DFT results

Within LDA, WRh4Pt4 [I4/mmm] is found to have a density of states within about 0.2 eV of the Fermi level of 0.978 states/eV per atom. Within HSE06, the (0001) HfPd3 surface [R-3m] (4.6 Å thick layer) is found to have a density of states within about 0.2 eV of the Fermi level of 0.447 states/eV per atom. A (100) film of LaIrGeN (about 10 Å thick (on the ordered crystal's own axes)) was studied in PBEsol, where its density of states within about 0.2 eV of the Fermi level equals 0.369 states/eV per atom. the (110) IrNi3 surface [P4/mmm] (7.3 Å thick layer) was studied in HSE06 (remark: doubtful: the cells may be in different spin or electronic states, so their differences needn't come from the stated change), where its density of states within about 0.2 eV of the Fermi level equals 0.260 states/eV per atom, its spin polarisation near the Fermi level equals -33.97 % and its largest spin moment on one atom equals 1.181 μB. the (110) Mg5Rh4In surface [P4/mmm] (8.8 Å thick layer) was studied in BEEF-vdW, where its density of states within about 0.2 eV of the Fermi level equals 0.619 states/eV per atom. A (100)-oriented film of ThPd2Ge2 (t ≈ 8 Å, outermost Ge atoms replaced with Sn) was studied in SG4, where its density of states within about 0.2 eV of the Fermi level equals 0.630 states/eV per atom. Within vdW-DF-C09, the (100) surface of Pt2ZnGa2 [P4/mbm] (10.4 Å film) is found to have a density of states within about 0.2 eV of the Fermi level of 0.424 states/eV per atom. Within HSE06, a (010)-oriented film of TaWMo2 (~9 Å thick, indexed on the ordered crystal's axes, outermost Mo replaced by Ti) is found to have a density of states within about 0.2 eV of the Fermi level of 0.809 states/eV per atom. the (100) MoCoNi2Si5 surface [I-4m2] (3.8 Å thick layer) was studied in HISS, where its density of states within about 0.2 eV of the Fermi level equals 0.443 states/eV per atom. Within PBEsol, the (10-11) La2PtAl6Si4 surface [R-3m] (10.8 Å thick layer) is found to have a density of states within about 0.2 eV of the Fermi level of 0.317 states/eV per atom. the (110) Y2FeIrGa4 surface [Amm2] (8.9 Å thick layer) was studied in PBEsol (remark: not the ground state), where its density of states within about 0.2 eV of the Fermi level equals 0.775 states/eV per atom, its spin polarisation near the Fermi level equals -25.54 % and its largest spin moment on one atom equals 2.182 μB. The (311) surface of L12 NbRu3 [Pm-3m] (3.5 Å film) was studied in PBEsol, where its density of states within about 0.2 eV of the Fermi level equals 1.600 states/eV per atom.